Compound & Case & Functional & Remark & Result \\
\hline
In-Zn-O in the amorphous phase (In:Zn at. ratio 5:1) & In atom (bonded to 5 O at 2.09 to 2.22 Å) (the lower in coupling of 2 such), quenched structure 6, no defects & r²SCAN & such values missed their lab check, which had only other elements; a learned potential made the glass & ¹¹⁵In C_Q 130 MHz; electric field gradient asymmetry parameter 0.86 \\
In-Ga-O in the amorphous phase (In:Ga at. ratio 2:1) & In atom (bonded to 6 O at 2.08 to 2.56 Å), quenched structure 3, no defects & HSE06 on r2SCAN geometries & such values missed their lab check, which had only other elements; a learned potential made the glass & ¹¹⁵In C_Q -190 MHz \\
amorphous oxide with a metal composition of In:Ga:Zn = 2:1:3 & In atom (bonded to 5 O; 3.95 Å from the defect) at an O vacancy (charge +2; the missing O was bonded to 3 In and 1 Zn; nearest metals In at 2.3 Å, In at 2.3 Å, In at 2.4 Å, Zn at 2.8 Å and Zn at 3.3 Å) & LAK on r2SCAN geometries & such values missed their lab check, which had only other elements; a learned potential made the glass & ¹¹⁵In C_Q 159 MHz \\
amorphous oxide with a metal composition of In:Ga:Zn = 2:3:1 & In atom (bonded to 5 O; to 4 O without the defect; 2.80 Å from the defect) at interstitial H (charge -1; as a hydroxyl; nearest metals Ga at 2.3 Å, In at 2.8 Å, In at 2.8 Å, In at 2.9 Å and Ga at 2.9 Å) & HSE06 on r2SCAN geometries & such values missed their lab check, which had only other elements; a learned potential made the glass; metals trap two of the electrons, and in HSE06 such forms are almost never as stable as charge +1; includes a lasting rearrangement of the glass & ¹¹⁵In C_Q -320 MHz \\
In-Ga-O in the amorphous phase (In:Ga at. ratio 1:5) & In atom (bonded to 5 O and 1 H; to 6 O without the defect; 2.08 Å from the defect) at interstitial H (charge -1; as H on metal; nearest metals Ga at 1.6 Å, In at 2.1 Å, Ga at 3.0 Å, Ga at 3.0 Å and Ga at 3.3 Å) & HSE06 on r2SCAN geometries & such values missed their lab check, which had only other elements; a learned potential made the glass; usually not the lowest form at this charge & ¹¹⁵In C_Q -218 MHz \\
amorphous In-Ga-Zn oxide (In:Ga:Zn = 3:1:1) & In atom (bonded to 5 O; 2.29 Å from the defect) at an O vacancy holding one H (charge +1; as H on metal; the missing O was bonded to 2 In and 2 Zn; nearest metals Zn at 1.5 Å, In at 2.2 Å, In at 2.3 Å, Zn at 2.3 Å and Zn at 3.4 Å) & HSE06 on r2SCAN geometries & such values missed their lab check, which had only other elements; a learned potential made the glass & ¹¹⁵In C_Q 143 MHz \\
In-Zn-O in the amorphous phase (In:Zn at. ratio 1:2) & In atom (bonded to 6 O; 3.26 Å from the defect) at interstitial H (charge -1; as H on metal; nearest metals Zn at 1.6 Å, In at 1.8 Å, Zn at 2.4 Å, Zn at 2.9 Å and Zn at 3.1 Å) & HSE06 on r2SCAN geometries & such values missed their lab check, which had only other elements; a learned potential made the glass; usually not the lowest form at this charge; the sign means little, as η is near 1 & ¹¹⁵In C_Q 170 MHz \\
In-Zn-O in the amorphous phase (In:Zn at. ratio 2:1) & In atom (with a share of the trapped electrons; neighbours O at 2.08, 2.41, 2.41 and 2.45 Å; nearest metal In at 3.04 Å; 1.54 Å from the defect) at an O vacancy with one H 2.7 Å away (charge -1; as H on metal; the missing O was bonded to 3 In and 1 Zn; the metals nearest to the vacant site are In at 1.5 Å, In at 2.1 Å, Zn at 2.2 Å, In at 2.4 Å and In at 3.7 Å) & r²SCAN & such values missed their lab check, which had only other elements; a learned potential made the glass; it may ionize in a larger cell; metals trap two of the electrons, and in HSE06 such forms are almost never as stable as charge +1 & ¹¹⁵In C_Q -429 MHz; electric field gradient asymmetry parameter 0.11 \\
amorphous In2O3 & In atom (bonded to 5 O; to 6 O without the defect; 2.48 Å from the defect) at an O vacancy (charge +2; the missing O was bonded to 4 In; nearest metals In at 2.5 Å, In at 2.5 Å, In at 2.5 Å, In at 2.7 Å and In at 3.5 Å) & r²SCAN & such values missed their lab check, which had only other elements; a learned potential made the glass & ¹¹⁵In C_Q 244 MHz; electric field gradient asymmetry parameter 0.85 \\
In-Ga-O in the amorphous phase (In:Ga at. ratio 1:1) & In atom (bonded to 6 O; 2.91 Å from the defect) at interstitial H (charge +1; as a hydroxyl; nearest metals Ga at 2.5 Å, In at 2.6 Å, In at 2.9 Å, Ga at 3.1 Å and Ga at 3.2 Å) & HSE06 on r2SCAN geometries & such values missed their lab check, which had only other elements; a learned potential made the glass & ¹¹⁵In C_Q -262 MHz \\
amorphous oxide with a metal composition of In:Ga:Zn = 4:1:1 & In atom (bonded to 6 O at 2.07 to 2.61 Å), quenched structure 6, no defects & r²SCAN & such values missed their lab check, which had only other elements; a learned potential made the glass & ¹¹⁵In C_Q -357 MHz; electric field gradient asymmetry parameter 0.29 \\
amorphous In-Zn oxide (In:Zn = 1:3) & In atom (bonded to 4 O and 1 H; to 5 O without the defect; 2.02 Å from the defect) at an O vacancy holding one H (charge +1; as H on metal; the missing O was bonded to 1 In and 3 Zn; nearest metals Zn at 1.8 Å, In at 2.1 Å, Zn at 2.5 Å, Zn at 2.6 Å and Zn at 2.9 Å) & HSE06 on r2SCAN geometries & such values missed their lab check, which had only other elements; a learned potential made the glass; the sign means little, as η is near 1 & ¹¹⁵In C_Q -192 MHz \\
amorphous oxide with a metal composition of In:Ga:Zn = 1:4:1 & In atom (with a share of the trapped electrons; neighbours O at 2.16, 2.16 and 2.17 Å; nearest metal Zn at 2.63 Å; 4.05 Å from the defect) at an O vacancy holding one H (charge -1; as H on metal; the missing O was bonded to 1 In, 1 Ga and 1 Zn; nearest metals Ga at 1.7 Å, In at 2.0 Å, Zn at 2.2 Å, Ga at 3.2 Å and Ga at 3.7 Å) & r²SCAN & such values missed their lab check, which had only other elements; a learned potential made the glass; metals trap two of the electrons, and in HSE06 such forms are almost never as stable as charge +1 & ¹¹⁵In C_Q -297 MHz; electric field gradient asymmetry parameter 0.67 \\
In-Ga-O in the amorphous phase (In:Ga at. ratio 1:2) & In atom (bonded to 5 O at 2.07 to 2.21 Å), quenched structure 8, no defects & HSE06 on r2SCAN geometries & such values missed their lab check, which had only other elements; a learned potential made the glass; the sign means little, as η is near 1 & ¹¹⁵In C_Q -197 MHz \\
amorphous In-Ga-Zn oxide (In:Ga:Zn = 2:1:2) & In atom (bonded to 6 O; to 5 O without the defect; 3.65 Å from the defect) at an O vacancy (charge +2; the missing O was bonded to 1 In and 3 Zn; nearest metals Zn at 1.9 Å, Zn at 2.4 Å, Zn at 2.4 Å, In at 2.6 Å and Zn at 3.1 Å) & HSE06 on r2SCAN geometries & such values missed their lab check, which had only other elements; a learned potential made the glass & ¹¹⁵In C_Q -352 MHz \\
amorphous In-Ga oxide (In:Ga = 3:1) & In atom (bonded to 7 O; to 6 O without the defect; 2.70 Å from the defect) at interstitial H (charge +1; as a hydroxyl; nearest metals In at 2.7 Å, In at 2.7 Å, In at 2.8 Å, In at 2.9 Å and In at 3.0 Å) & r²SCAN & such values missed their lab check, which had only other elements; a learned potential made the glass; includes a lasting rearrangement of the glass; the sign means little, as η is near 1 & ¹¹⁵In C_Q 215 MHz; electric field gradient asymmetry parameter 0.99 \\